First-principles data

(-111)-oriented monoclinic HfO<sub>2</sub> with a bare surface, band of the rock of CH3 bonded to Si (the highest in wavenumber of 3 such; 3 modes per cell) at the reacting site after the step SiMe3Cl → SiMe3* + Cl*, lateral cell size 1.3 nm² / PBEsol (remark: not checked against measurements; the product may have lower forms; rough, from few k-points) / sum of the two in-plane components of the infrared intensity per cell 380 km/mol
the gas-phase reaction Hf(OMe)3(OtBu) → Hf(OMe)3 + OtBu / a collision-limit estimate on CCSD(T)//PBE0-D3(BJ) (remark: not checked against measurements) / upper limit of log10 k∞ (k∞ in s⁻¹) at 200 °C -36.1 / upper limit of log10 k∞ (k∞ in s⁻¹) at 300 °C -26.2 / upper limit of log10 k∞ (k∞ in s⁻¹) at 400 °C -19.2
bare Rh(111), band of the symmetric Rh-Si stretch of SiH bonded to three Rh (one mode per cell) at the reacting site after the step SiH2Cl* → SiH2* + Cl* (earlier: SiH2Cl2 dissociates at its bond to Cl), 1.0 nm² cell / r2SCAN+rVV10 (remark: such values missed their lab check in r2SCAN+rVV10; the product may have lower forms) / harmonic vibrational wavenumber ν̃ 441 1/cm / harmonic frequency with H replaced by D 435 1/cm
reaction Ni(tmeda)Cl2* → Ni(tmeda)Cl* + Cl* on Ni/Si-terminated NiSi(111) precovered with 2.6 N(CH3)2 per nm², 1.54 nm² cell, tmeda: tetramethylethylenediamine / rev-vdW-DF2 (remark: this method missed its lab check on clean surfaces' barriers; the barrier may be too high, as the path starts above the reactants' lowest state; any barrier to entering the layer is left out) / transition-state level on the energy profile, with the gas-phase reactant as zero -0.28 eV
amorphous In-Ga-Zn oxide (In:Ga:Zn = 1:2:1), O atom (bonded to 2 Ga and 2 Zn; to 2 Ga and 1 Zn without the defect; 3.66 Å from the defect) at an O vacancy holding one H (charge -1; as H on metal; the missing O was bonded to 1 In and 2 Ga; nearest metals Ga at 1.7 Å, Ga at 2.1 Å, Ga at 2.5 Å, In at 3.2 Å and In at 3.4 Å) / HSE06 on r2SCAN geometries (remark: such values missed their lab check; a learned potential made the glass; metals trap two of the electrons, and in HSE06 such forms are almost never as stable as charge +1; includes a lasting rearrangement of the glass) / NQCC C_Q for ¹⁷O 2.58 MHz
near-interface V_O for SiO<sub>2</sub> on polar 4H-SiC faces, model 3, 0.6 Å into the amorphous SiO2 from interface 2, the C face, (000-1), of 4H-SiC against SiO2, total charge 0, reaction: Si-C + H2O → Si-OH + H-C / r2SCAN (remark: one path at one site in one model; the bonds that change differ from those named; may include a change elsewhere in the stack; not checked against measurements) / activation energy of the forward reaction 3.03 eV / barrier height for the reverse reaction 3.18 eV / reaction energy, ΔE -0.15 eV
Ge(111), with one H on each top Ge atom, after adsorbing 4.8 HCl per nm², 1.25 nm² cell / r2SCAN+rVV10 (remark: a rebuilt layer, which a real surface needn't reach) / number of broken back bonds per cell 9
GaN, Ca<sub>Ga</sub>–P<sub>N</sub> complex, M<sub>tot</sub> = 0 μ_B at q = +1, M<sub>tot</sub> = 1 μ_B at q = 0, metastable state at q = 0 / DD-r2SCAN / charge-state transition level (+/0) referenced to the VBM 1.23 eV / charge-state transition level (+/0) under the CBM 2.46 eV
cubic GaSb [F-43m, cubic], stretched along [100] with all other stress components relaxed to a constant 4 GPa hydrostatic pressure, stress and strain in excess of their hydrostatic values / r2SCAN / [010] lateral strain at a longitudinal tensile strain of 15% -4.0 % / [010] lateral strain at a longitudinal tensile strain of 17.5% -4.5 % / [010] lateral strain at a longitudinal tensile strain of 20% -5.0 % / [010] lateral strain at a longitudinal tensile strain of 22.5% -5.6 % / [010] lateral strain at a longitudinal tensile strain of 25% -6.2 % / [010] lateral strain at a longitudinal tensile strain of 26.5% -6.7 %
diffusion of the substitutional Zr–V_Ru complex along the [1-10]-axis Σ3 (111) symmetric tilt grain boundary of RuAl (CsCl type) / RPBE (remark: not checked against measurements; the defect's lowest form includes an antisite, and might come apart) / migration energy along [1-10] 2.84 eV / migration energy along [11-2] 2.84 eV / minimum migration barrier over directions, relative to the bulk value 0.51 eV / migration barrier in the easiest direction minus the bulk's, plus the segregation energy -0.78 eV
monoclinic GaInO<sub>4</sub>Zn [P2/m, monoclinic], V<sub>O</sub>–V<sub>O</sub> complex, Ga and Zn ordered in rows, charge +1, spin 1/2, on the O site with 3 In and 1 Zn at a mean 2.12 Å and the O site with 3 In and 1 Zn at a mean 2.12 Å, about C2h symmetry, nucleus: O with 1 Zn at 1.98 Å and 3 In at 2.15 to 2.17 Å, 3.91 Å from the atom with the most spin, mean of 4 alike / DD-PBE0 on HSE06 geometries (remark: this charge is never the stable one; the sign means little, as η is near 1) / ¹⁷O quadrupole coupling constant 1.06 MHz
unpassivated clean AlSb(110) surface, neutral Sn atom on Al's site, 1.61 nm² slab cell / rev-vdW-DF2//r2SCAN+rVV10 (remark: r2SCAN+rVV10 missed its lab check) / segregation energy from the sixth atomic layer to the top atomic layer, negative if favourable -0.80 eV / 6th-to-2nd-layer segregation energy, negative when segregation is favoured -0.26 eV / segregation energy from the sixth atomic layer to the third atomic layer, negative if favourable -0.22 eV / segregation energy from the sixth to the fourth atomic layer, negative if favourable -0.12 eV
the reaction CH2CHC* + O* → CHCHC* + OH* on Pt(111) / rev-vdW-DF2 (remark: this method missed its lab check) / E<sub>act</sub> vs. separately adsorbed reactants 1.36 eV
gas-phase ligand exchange between RhCl3 and SiH2Cl2 to form RhHCl2 and SiHCl3 / PW6B95-D3(BJ)//ωB97X-D3(BJ) (remark: not checked against measurements; a ground state's spin is unsure) / H(TS) − H(separated reactants) at 298 K on the singlet (S = 0) surface -69.6 kJ/mol
the gas-phase dissociation MoF5(NiPr2) → MoF5 + NiPr2 / PBE0-D3(BJ)//ωB97X-D3(BJ) (remark: not checked against measurements) / bond dissociation energy (BDE) at 0 K 1.89 eV
clean rutile SnO<sub>2</sub>(110) surface, surface Sn atom (bonded to 5 O, and to F of the adsorbate; 1.5 Å below the adsorbate-free surface's top heavy atom) beside reacted MoF6 (split into F5Mo (on O and Sn) and F (on Sn)), surface concentration Γ = 0.78 nm⁻² / r2SCAN ΔSCF on r2SCAN+rVV10 geometries (remark: its lab check passed, but had no case like this; its calibration, in a metal, may not carry over; other products may be lower; less sure, as electrons probably drifted into a level that the hole pulls down) / Sn 3d5/2 core-level binding energy (CLBE, from the surface's pre-adsorption vacuum level, aligned to one measured peak) 493.65 eV